Relaxed structures from a DFT study of these cases, among others:
- the reaction O(surface) + H2S(g) → S(surface) + H2O(g) on initially bare amorphous Al2O3, after replacing 0.9 O per nm² by S
- the reaction O(surface) + 1/2 S2(g) → S(surface) + 1/2 O2(g) on initially bare amorphous Al2O3, after replacing 0.9 O per nm² by S
- the reaction O(surface) + H2S(g) → S(surface) + H2O(g) on initially bare amorphous Al2O3, after replacing 2.7 O per nm² by S
- the reaction O(surface) + 1/2 S2(g) → S(surface) + 1/2 O2(g) on initially bare amorphous Al2O3, after replacing 2.7 O per nm² by S
- the reaction O(surface) + H2S(g) → S(surface) + H2O(g) on initially bare amorphous Al2O3, after replacing 5.4 O per nm² by S
- the reaction O(surface) + 1/2 S2(g) → S(surface) + 1/2 O2(g) on initially bare amorphous Al2O3, after replacing 5.4 O per nm² by S
- the reaction O(surface) + H2S(g) → S(surface) + H2O(g) on initially bare amorphous Al2O3, after replacing 7.2 O per nm² by S
- the reaction O(surface) + 1/2 S2(g) → S(surface) + 1/2 O2(g) on initially bare amorphous Al2O3, after replacing 7.2 O per nm² by S

They can include metastable forms and reference structures, such as a clean host or a free molecule. Learned potentials proposed many of the starting structures, and made any amorphous part.

The surface at one coverage (Al36H6O56S), relaxed in r2SCAN+rVV10 with the first 52 atoms held:
99
Lattice="10.3634 0 0 -0.0736 10.699 0 0 0 30" pbc="T T F"
H 0.559 4.656 2
H 9.607 0.713 2.199
H 5.632 10.403 2.731
O 0.467 5.129 2.829
O 9.748 10.666 2.761
H 9.216 6.821 3.071
O 5.081 10.394 3.52
H 5.85 3.325 3.611
H 1.074 0.032 3.696
O 8.667 6.339 3.703
O 9.895 2.857 3.856
O 7.309 9.059 3.923
O 7.394 1.112 4.008
O 5.21 2.731 4.013
O 2.407 3.369 4.13
Al 9.449 4.684 4.081
Al 1.776 5.05 4.104
O 2.843 6.349 4.106
Al 8.641 10.293 4.097
O 1.708 0.529 4.281
Al 1.059 2.227 4.485
Al 5.694 1.061 4.626
O 7.882 4.029 4.639
O 9.609 8.793 4.656
Al 8.473 2.212 4.85
Al 5.698 9.097 4.78
Al 8.071 7.672 4.858
O 3.776 9.044 5.201
Al 3.864 3.176 5.336
O 0.419 4.942 5.326
O 9.387 0.712 5.424
Al 3.141 7.388 5.432
O 4.031 1.361 5.509
O 6.329 7.542 5.528
Al 2.936 10.63 5.5
O 5.972 10.427 5.972
Al 6.879 4.149 6.114
O 0.801 2.328 6.245
O 5.134 4.168 6.174
Al 10.305 8.272 6.16
O 1.593 7.613 6.329
O 9.011 7.104 6.36
O 7.605 2.534 6.503
O 2.728 4.054 6.619
Al 0.226 0.58 6.739
O 4.096 6.629 6.674
Al 0.954 4.024 6.781
O 1.936 10.629 6.955
O 7.274 5.504 7.122
Al 5.875 6.843 7.183
O 9.971 9.604 7.252
Al 4.009 4.947 7.604
Al 5.883 10.105 7.675
Al 8.94 6.045 7.785
Al 8.108 1.81 7.978
O 10.132 4.641 7.991
Al 1.865 7.181 8.052
O 9.786 1.354 8.18
O 6.276 8.391 8.154
O 7.282 0.336 8.438
O 0.138 7.335 8.503
O 2.459 5.623 8.629
O 5.213 5.926 8.631
O 4.41 10.553 8.558
O 4.548 3.46 8.702
Al 2.523 10.361 8.7
O 2.591 8.51 8.939
Al 10.108 9.001 8.905
O 2.307 1.454 9.286
O 7.565 2.747 9.418
O 8.543 5.891 9.542
Al 0.525 1.316 9.61
O 0.785 10.26 9.551
Al 3.467 2.613 9.846
Al 5.902 3.235 9.839
Al 6.905 8.34 9.828
O 8.562 9.003 9.754
Al 9.912 4.679 9.882
O 0.055 2.945 10.132
Al 7.875 10.603 10.071
Al 4.888 0.046 10.337
Al 5.11 6.035 10.347
Al 2.391 5.381 10.4
O 4.995 1.805 10.53
O 6.348 9.902 10.597
Al 8.792 2.634 10.796
O 0.71 5.625 10.835
O 6.428 7.064 10.829
Al 2.763 8.363 10.762
O 8.992 0.937 10.932
O 2.965 3.87 10.87
O 6.073 4.628 10.901
O 3.544 6.685 10.895
O 3.502 9.894 10.985
Al 7.65 5.661 11.142
O 8.704 4.224 11.371
O 1.279 8.162 11.585
Al 0.113 6.988 11.793
S 8.622 6.941 12.805

The surface at one coverage (Al36H6O54S3), relaxed in r2SCAN+rVV10 with the first 52 atoms held:
99
Lattice="10.3634 0 0 -0.0736 10.699 0 0 0 30" pbc="T T F"
H 0.559 4.656 2
H 9.607 0.713 2.199
H 5.632 10.403 2.731
O 0.467 5.129 2.829
O 9.748 10.666 2.761
H 9.216 6.821 3.071
O 5.081 10.394 3.52
H 5.85 3.325 3.611
H 1.074 0.032 3.696
O 8.667 6.339 3.703
O 9.895 2.857 3.856
O 7.309 9.059 3.923
O 7.394 1.112 4.008
O 5.21 2.731 4.013
O 2.407 3.369 4.13
Al 9.449 4.684 4.081
Al 1.776 5.05 4.104
O 2.843 6.349 4.106
Al 8.641 10.293 4.097
O 1.708 0.529 4.281
Al 1.059 2.227 4.485
Al 5.694 1.061 4.626
O 7.882 4.029 4.639
O 9.609 8.793 4.656
Al 8.473 2.212 4.85
Al 5.698 9.097 4.78
Al 8.071 7.672 4.858
O 3.776 9.044 5.201
Al 3.864 3.176 5.336
O 0.419 4.942 5.326
O 9.387 0.712 5.424
Al 3.141 7.388 5.432
O 4.031 1.361 5.509
O 6.329 7.542 5.528
Al 2.936 10.63 5.5
O 5.972 10.427 5.972
Al 6.879 4.149 6.114
O 0.801 2.328 6.245
O 5.134 4.168 6.174
Al 10.305 8.272 6.16
O 1.593 7.613 6.329
O 9.011 7.104 6.36
O 7.605 2.534 6.503
O 2.728 4.054 6.619
Al 0.226 0.58 6.739
O 4.096 6.629 6.674
Al 0.954 4.024 6.781
O 1.936 10.629 6.955
O 7.274 5.504 7.122
Al 5.875 6.843 7.183
O 9.971 9.604 7.252
Al 4.009 4.947 7.604
Al 5.92 10.137 7.721
Al 8.932 6.107 7.86
Al 8.129 1.85 7.99
O 10.203 4.73 8.034
Al 1.871 7.194 8.093
O 6.371 8.423 8.065
O 9.807 1.377 8.164
O 7.259 0.434 8.511
O 2.312 5.552 8.544
O 0.126 7.365 8.541
O 5.177 5.92 8.617
O 4.524 3.523 8.742
Al 2.552 10.354 8.741
O 4.474 10.551 8.755
Al 10.059 9.024 8.912
O 2.815 8.44 8.981
O 2.327 1.449 9.301
O 7.629 2.948 9.394
Al 1.052 4.659 9.538
O 7.969 6.452 9.47
O 0.829 10.207 9.527
Al 0.513 1.275 9.636
Al 7.094 8.053 9.673
Al 5.926 3.323 9.823
O 8.533 9.121 9.781
Al 3.419 2.681 9.863
O 0.308 3.058 9.981
Al 7.977 0.015 10.175
Al 4.992 6.035 10.311
Al 4.998 0.257 10.542
O 5.548 7.715 10.516
O 4.948 2.039 10.633
Al 9.038 2.914 10.571
Al 3.739 8.229 10.55
O 9.214 1.154 10.71
O 2.611 3.993 10.66
O 6.11 4.781 10.875
O 0.705 5.748 10.88
O 6.462 10.348 10.957
Al 7.711 5.61 11.058
O 3.486 6.519 11.13
O 8.825 4.313 11.558
Al 2.267 5.365 11.733
S 3.276 10.026 11.67
Al 10.015 5.579 12.34
S 8.334 7.033 12.584
S 1.34 5.156 13.702

The surface at one coverage (Al36H6O51S6), relaxed in r2SCAN+rVV10 with the first 52 atoms held:
99
Lattice="10.3634 0 0 -0.0736 10.699 0 0 0 30" pbc="T T F"
H 0.559 4.656 2
H 9.607 0.713 2.199
H 5.632 10.403 2.731
O 0.467 5.129 2.829
O 9.748 10.666 2.761
H 9.216 6.821 3.071
O 5.081 10.394 3.52
H 5.85 3.325 3.611
H 1.074 0.032 3.696
O 8.667 6.339 3.703
O 9.895 2.857 3.856
O 7.309 9.059 3.923
O 7.394 1.112 4.008
O 5.21 2.731 4.013
O 2.407 3.369 4.13
Al 9.449 4.684 4.081
Al 1.776 5.05 4.104
O 2.843 6.349 4.106
Al 8.641 10.293 4.097
O 1.708 0.529 4.281
Al 1.059 2.227 4.485
Al 5.694 1.061 4.626
O 7.882 4.029 4.639
O 9.609 8.793 4.656
Al 8.473 2.212 4.85
Al 5.698 9.097 4.78
Al 8.071 7.672 4.858
O 3.776 9.044 5.201
Al 3.864 3.176 5.336
O 0.419 4.942 5.326
O 9.387 0.712 5.424
Al 3.141 7.388 5.432
O 4.031 1.361 5.509
O 6.329 7.542 5.528
Al 2.936 10.63 5.5
O 5.972 10.427 5.972
Al 6.879 4.149 6.114
O 0.801 2.328 6.245
O 5.134 4.168 6.174
Al 10.305 8.272 6.16
O 1.593 7.613 6.329
O 9.011 7.104 6.36
O 7.605 2.534 6.503
O 2.728 4.054 6.619
Al 0.226 0.58 6.739
O 4.096 6.629 6.674
Al 0.954 4.024 6.781
O 1.936 10.629 6.955
O 7.274 5.504 7.122
Al 5.875 6.843 7.183
O 9.971 9.604 7.252
Al 4.009 4.947 7.604
Al 9.027 6.061 7.738
Al 5.774 10.18 7.69
O 10.059 4.533 7.904
Al 1.835 7.19 8.041
O 6.2 8.507 7.956
Al 8 1.951 8.09
O 9.673 1.44 8.165
O 0.065 7.212 8.386
O 7.069 0.507 8.51
O 2.534 5.672 8.647
Al 2.431 10.447 8.689
O 4.29 10.49 8.699
O 4.951 4.036 8.846
O 5.918 6.446 9.016
O 2.394 8.56 8.981
Al 10.149 8.958 9.006
S 2.331 2.098 9.2
O 7.739 3.314 9.369
Al 6.517 4.826 9.492
O 8.496 5.765 9.496
O 8.416 8.839 9.468
O 0.724 10.422 9.493
Al 9.628 4.288 9.641
Al 6.742 7.95 9.646
Al 0.059 1.301 9.794
Al 7.623 10.349 9.962
Al 4.127 3.058 10.134
Al 2.114 5.36 10.366
O 9.951 2.84 10.519
O 6.162 9.474 10.462
Al 4.729 10.509 10.483
O 0.383 5.372 10.585
O 8.741 0.783 10.719
Al 9.604 6.778 10.74
O 0.394 8.108 10.721
Al 2.16 8.312 10.802
Al 8.195 2.461 11.104
O 3.275 4.275 11.116
O 5.858 4.993 11.145
S 5.632 1.785 11.211
O 2.933 6.732 11.185
S 3.038 10.045 11.773
Al 4.259 5.603 11.862
S 7.797 7.322 11.934
Al 6.82 5.364 12.628
S 8.295 3.746 12.879
S 5.038 5.91 13.844

The surface at one coverage (Al36H6O49S8), relaxed in r2SCAN+rVV10 with the first 52 atoms held:
99
Lattice="10.3634 0 0 -0.0736 10.699 0 0 0 30" pbc="T T F"
H 0.559 4.656 2
H 9.607 0.713 2.199
H 5.632 10.403 2.731
O 0.467 5.129 2.829
O 9.748 10.666 2.761
H 9.216 6.821 3.071
O 5.081 10.394 3.52
H 5.85 3.325 3.611
H 1.074 0.032 3.696
O 8.667 6.339 3.703
O 9.895 2.857 3.856
O 7.309 9.059 3.923
O 7.394 1.112 4.008
O 5.21 2.731 4.013
O 2.407 3.369 4.13
Al 9.449 4.684 4.081
Al 1.776 5.05 4.104
O 2.843 6.349 4.106
Al 8.641 10.293 4.097
O 1.708 0.529 4.281
Al 1.059 2.227 4.485
Al 5.694 1.061 4.626
O 7.882 4.029 4.639
O 9.609 8.793 4.656
Al 8.473 2.212 4.85
Al 5.698 9.097 4.78
Al 8.071 7.672 4.858
O 3.776 9.044 5.201
Al 3.864 3.176 5.336
O 0.419 4.942 5.326
O 9.387 0.712 5.424
Al 3.141 7.388 5.432
O 4.031 1.361 5.509
O 6.329 7.542 5.528
Al 2.936 10.63 5.5
O 5.972 10.427 5.972
Al 6.879 4.149 6.114
O 0.801 2.328 6.245
O 5.134 4.168 6.174
Al 10.305 8.272 6.16
O 1.593 7.613 6.329
O 9.011 7.104 6.36
O 7.605 2.534 6.503
O 2.728 4.054 6.619
Al 0.226 0.58 6.739
O 4.096 6.629 6.674
Al 0.954 4.024 6.781
O 1.936 10.629 6.955
O 7.274 5.504 7.122
Al 5.875 6.843 7.183
O 9.971 9.604 7.252
Al 4.009 4.947 7.604
Al 5.918 10.021 7.722
O 9.923 4.621 7.817
Al 8.914 6.151 7.762
Al 8.126 1.76 7.959
Al 1.829 7.088 8.025
O 6.378 8.313 8.117
O 9.819 1.438 8.222
O 0.089 7.252 8.354
O 7.177 0.42 8.543
O 2.327 5.505 8.646
O 5.266 5.928 8.615
Al 2.554 10.318 8.668
O 4.422 10.27 8.719
O 4.48 3.614 8.992
O 2.463 8.431 8.983
Al 10.258 8.97 9.002
O 2.63 1.356 9.38
O 8.239 6.501 9.407
O 0.877 10.38 9.445
Al 9.79 4.135 9.507
Al 0.763 1.431 9.556
S 7.664 3.396 9.608
O 8.613 9.084 9.591
O 0.84 3.187 9.696
Al 5.736 4.678 9.661
Al 7.211 7.97 9.738
Al 3.742 2.478 10.107
Al 7.729 10.477 10.137
Al 1.799 4.976 10.325
O 6.356 9.4 10.514
Al 4.792 10.137 10.519
O 0.043 5.352 10.608
O 0.398 8.082 10.727
Al 9.51 6.859 10.767
Al 2.151 8.081 10.77
O 2.676 6.407 11.149
O 5.518 5.177 11.298
S 9.148 0.95 11.439
S 5.443 1.506 11.351
Al 7.516 2.438 11.771
S 2.773 3.591 11.837
S 3.198 9.629 11.884
Al 3.92 5.558 12.132
S 7.841 7.387 12.144
Al 6.565 5.619 12.745
S 7.857 3.885 13.306
S 4.821 6.246 13.965

The surface at one coverage (Al36H6O46S11), relaxed in r2SCAN+rVV10 with the first 52 atoms held:
99
Lattice="10.3634 0 0 -0.0736 10.699 0 0 0 30" pbc="T T F"
H 0.559 4.656 2
H 9.607 0.713 2.199
H 5.632 10.403 2.731
O 0.467 5.129 2.829
O 9.748 10.666 2.761
H 9.216 6.821 3.071
O 5.081 10.394 3.52
H 5.85 3.325 3.611
H 1.074 0.032 3.696
O 8.667 6.339 3.703
O 9.895 2.857 3.856
O 7.309 9.059 3.923
O 7.394 1.112 4.008
O 5.21 2.731 4.013
O 2.407 3.369 4.13
Al 9.449 4.684 4.081
Al 1.776 5.05 4.104
O 2.843 6.349 4.106
Al 8.641 10.293 4.097
O 1.708 0.529 4.281
Al 1.059 2.227 4.485
Al 5.694 1.061 4.626
O 7.882 4.029 4.639
O 9.609 8.793 4.656
Al 8.473 2.212 4.85
Al 5.698 9.097 4.78
Al 8.071 7.672 4.858
O 3.776 9.044 5.201
Al 3.864 3.176 5.336
O 0.419 4.942 5.326
O 9.387 0.712 5.424
Al 3.141 7.388 5.432
O 4.031 1.361 5.509
O 6.329 7.542 5.528
Al 2.936 10.63 5.5
O 5.972 10.427 5.972
Al 6.879 4.149 6.114
O 0.801 2.328 6.245
O 5.134 4.168 6.174
Al 10.305 8.272 6.16
O 1.593 7.613 6.329
O 9.011 7.104 6.36
O 7.605 2.534 6.503
O 2.728 4.054 6.619
Al 0.226 0.58 6.739
O 4.096 6.629 6.674
Al 0.954 4.024 6.781
O 1.936 10.629 6.955
O 7.274 5.504 7.122
Al 5.875 6.843 7.183
O 9.971 9.604 7.252
Al 4.009 4.947 7.604
Al 5.984 10.131 7.69
Al 8.971 6.15 7.9
O -0.021 4.858 8.042
Al 1.755 7.212 8.031
O 9.652 1.332 8.197
Al 8.031 2.088 8.169
O 6.342 8.438 8.153
O 6.886 0.781 8.495
Al 2.764 10.069 8.507
O 4.421 10.665 8.541
O 2.476 5.725 8.573
O 0.078 7.386 8.575
O 5.176 5.97 8.68
O 2.986 8.275 8.753
Al 9.927 9.049 8.967
S 4.999 3.296 9.063
O 7.978 3.583 9.331
O 7.819 6.41 9.302
S 1.915 2.701 9.415
Al 6.643 4.934 9.426
Al 5.453 1.187 9.545
Al 1.183 4.755 9.564
Al 0.2 1.428 9.718
Al 3.957 6.992 9.671
Al 7.06 7.993 9.877
O 8.532 9.081 10.001
S 1.173 10.185 10.111
O 5.287 7.694 10.565
O 9.293 1.856 10.843
Al 8.924 3.612 10.876
O 10.252 4.792 10.858
O 6.287 5.175 11.189
S 2.794 5.743 11.227
S 6.086 0.363 11.452
O 7.406 7.718 11.743
Al 8.781 8.773 11.901
Al 5.963 6.799 11.957
Al 8.075 1.181 12.076
Al 0.625 5.732 12.261
S 0.347 7.846 12.308
Al 5.94 4.108 12.606
S 4.266 2.773 12.906
S 8.037 3.364 12.941
Al 3.254 4.675 13.259
S 8.931 10.427 13.337
S 5.177 5.97 13.857
S 1.216 4.622 14.048

The surface at one coverage (Al36H6O46S11), relaxed in r2SCAN+rVV10 with the first 52 atoms held:
99
Lattice="10.3634 0 0 -0.0736 10.699 0 0 0 30" pbc="T T F"
H 0.559 4.656 2
H 9.607 0.713 2.199
H 5.632 10.403 2.731
O 0.467 5.129 2.829
O 9.748 10.666 2.761
H 9.216 6.821 3.071
O 5.081 10.394 3.52
H 5.85 3.325 3.611
H 1.074 0.032 3.696
O 8.667 6.339 3.703
O 9.895 2.857 3.856
O 7.309 9.059 3.923
O 7.394 1.112 4.008
O 5.21 2.731 4.013
O 2.407 3.369 4.13
Al 9.449 4.684 4.081
Al 1.776 5.05 4.104
O 2.843 6.349 4.106
Al 8.641 10.293 4.097
O 1.708 0.529 4.281
Al 1.059 2.227 4.485
Al 5.694 1.061 4.626
O 7.882 4.029 4.639
O 9.609 8.793 4.656
Al 8.473 2.212 4.85
Al 5.698 9.097 4.78
Al 8.071 7.672 4.858
O 3.776 9.044 5.201
Al 3.864 3.176 5.336
O 0.419 4.942 5.326
O 9.387 0.712 5.424
Al 3.141 7.388 5.432
O 4.031 1.361 5.509
O 6.329 7.542 5.528
Al 2.936 10.63 5.5
O 5.972 10.427 5.972
Al 6.879 4.149 6.114
O 0.801 2.328 6.245
O 5.134 4.168 6.174
Al 10.305 8.272 6.16
O 1.593 7.613 6.329
O 9.011 7.104 6.36
O 7.605 2.534 6.503
O 2.728 4.054 6.619
Al 0.226 0.58 6.739
O 4.096 6.629 6.674
Al 0.954 4.024 6.781
O 1.936 10.629 6.955
O 7.274 5.504 7.122
Al 5.875 6.843 7.183
O 9.971 9.604 7.252
Al 4.009 4.947 7.604
Al 5.943 10.129 7.676
Al 9.006 6.189 7.838
O 10.105 4.762 7.932
O 6.415 8.446 7.988
Al 8.044 2.061 8.147
Al 1.816 7.095 8.062
O 9.646 1.307 8.229
O 6.881 0.733 8.549
O 0.118 7.352 8.486
Al 2.654 10.062 8.53
O 4.364 10.68 8.607
O 2.633 5.653 8.703
O 5.259 6.056 8.755
O 2.92 8.294 8.808
S 4.992 3.283 8.956
S 1.677 2.891 9.107
O 8.122 3.617 9.134
Al 10.174 9.025 9.079
Al 6.793 4.951 9.347
O 7.921 6.433 9.292
O 1.09 10.402 9.375
Al 5.454 1.187 9.509
Al 9.927 3.98 9.633
Al 7.173 8.051 9.592
Al 0.338 1.24 9.668
Al 4.084 7.166 9.847
O 8.58 9.086 9.943
Al 2.285 4.794 10.356
O 0.505 5.167 10.661
S 5.5 8.494 10.929
O 6.087 1.638 11.083
O 6.324 4.811 11.072
O 3.218 6.209 11.068
S 9.634 2.207 11.333
S 0.726 8.497 11.415
Al 5.444 3.292 11.567
Al 8.926 8.92 11.784
Al 0.304 6.341 12.044
S 3.283 3.478 12.076
Al 7.576 1.505 12.173
S 8.514 6.773 12.574
Al 6.733 5.414 12.725
Al 3.388 5.709 12.843
S 7.872 10.283 13.12
S 6.796 3.203 13.482
S 1.441 5.874 13.83
S 5.174 6.356 13.906

The surface at one coverage (Al36H6O41S16), relaxed in r2SCAN+rVV10 with the first 52 atoms held:
99
Lattice="10.3634 0 0 -0.0736 10.699 0 0 0 30" pbc="T T F"
H 0.559 4.656 2
H 9.607 0.713 2.199
H 5.632 10.403 2.731
O 0.467 5.129 2.829
O 9.748 10.666 2.761
H 9.216 6.821 3.071
O 5.081 10.394 3.52
H 5.85 3.325 3.611
H 1.074 0.032 3.696
O 8.667 6.339 3.703
O 9.895 2.857 3.856
O 7.309 9.059 3.923
O 7.394 1.112 4.008
O 5.21 2.731 4.013
O 2.407 3.369 4.13
Al 9.449 4.684 4.081
Al 1.776 5.05 4.104
O 2.843 6.349 4.106
Al 8.641 10.293 4.097
O 1.708 0.529 4.281
Al 1.059 2.227 4.485
Al 5.694 1.061 4.626
O 7.882 4.029 4.639
O 9.609 8.793 4.656
Al 8.473 2.212 4.85
Al 5.698 9.097 4.78
Al 8.071 7.672 4.858
O 3.776 9.044 5.201
Al 3.864 3.176 5.336
O 0.419 4.942 5.326
O 9.387 0.712 5.424
Al 3.141 7.388 5.432
O 4.031 1.361 5.509
O 6.329 7.542 5.528
Al 2.936 10.63 5.5
O 5.972 10.427 5.972
Al 6.879 4.149 6.114
O 0.801 2.328 6.245
O 5.134 4.168 6.174
Al 10.305 8.272 6.16
O 1.593 7.613 6.329
O 9.011 7.104 6.36
O 7.605 2.534 6.503
O 2.728 4.054 6.619
Al 0.226 0.58 6.739
O 4.096 6.629 6.674
Al 0.954 4.024 6.781
O 1.936 10.629 6.955
O 7.274 5.504 7.122
Al 5.875 6.843 7.183
O 9.971 9.604 7.252
Al 4.009 4.947 7.604
Al 5.821 10.163 7.68
O 0.254 5.241 7.836
Al 9.046 6.234 7.926
Al 8.084 1.855 8.04
Al 1.473 6.688 8.1
O 6.276 8.493 8.096
O 9.7 1.245 8.222
O 6.841 0.723 8.521
O 4.452 0.162 8.624
Al 2.602 10.552 8.615
O -0.051 7.462 8.661
O 5.297 6.089 8.8
O 2.778 5.537 8.906
S 2.877 8.338 8.99
Al 10.236 9.171 8.974
S 2.056 2.518 9.125
S 5.045 3.428 9.061
O 7.853 6.519 9.331
Al 5.481 1.336 9.518
S 8.41 3.562 9.465
Al 6.693 5.071 9.487
O 1.026 10.438 9.474
Al 0.34 1.321 9.692
Al 7.067 8.066 9.651
Al 4.024 6.767 9.984
Al 2.573 4.373 10.449
S 8.484 9.613 10.35
S 0.441 5.184 11.08
O 6.366 5.005 11.262
O 3.373 5.829 11.323
S 5.535 8.063 11.288
Al 9.34 3.605 11.582
S 6.015 1.352 11.672
S 10.208 1.554 11.836
S 3.417 3.162 12.309
Al 5.734 3.654 12.343
S 0.937 8.724 12.26
Al 6.509 6.364 12.424
Al 9.149 8.984 12.562
Al 8.064 1.21 12.701
Al 0.505 6.646 12.843
Al 3.313 5.293 13.065
S 8.548 6.881 13.206
S 7.957 3.388 13.355
S 5.348 5.38 14.041
S 8.076 10.224 14.022
S 1.725 5.848 14.448
